Simulation summary

Crystal	Space group	Case	Method	Remark	Defect formation enthalpy ΔH_f [eV]
BaCaMg	I4mm	neutral Ba vacancy, 27-atom cell, μ_i = μ_i(pure element)	r2SCAN+rVV10	doubtful: it includes the strain energy of another functional's geometry	1.53
Cs2Li2HfSe4	C222	neutral Hf self-interstitial, 36-atom cell, μ_i = μ_i(pure element)	BLYP	doubtful: it includes the strain energy of another functional's geometry	2.45
Sc4BiTe2Se	P2/m	neutral interstitial B atom, 32-atom cell, μ_i = μ_i(pure element)	SCAN+rVV10	doubtful: it includes the strain energy of another functional's geometry	2.23
LaPtInGa2	P4/nmm	neutral La vacancy, 30-atom cell, from the pure elements	SevenNet-l3i5 (machine-learned potential)	-	2.98
PdAu4Ag5	P4/mmm	neutral Ag vacancy (site 2 of 3), 40-atom cell, μ_i = μ_i(pure element)	GGA-PBEsol	-	1.28
La2Pd4Sb3As	P-4m2	neutral Pd vacancy (site 2 of 3), 30-atom cell, μ_i = μ_i(pure element)	BEEF-vdW	doubtful: it includes the strain energy of another functional's geometry	1.04
Sr2MgAg3Al4	P-4m2	neutral Ag self-interstitial, 30-atom cell, μ_i = μ_i(pure element)	GGA-PBEsol	-	0.91
Ni3InSnSe2	R-3m	neutral antisite Sn on the In sublattice, 28-atom cell, μ_i = μ_i(pure element)	GGA-PBEsol	-	0.19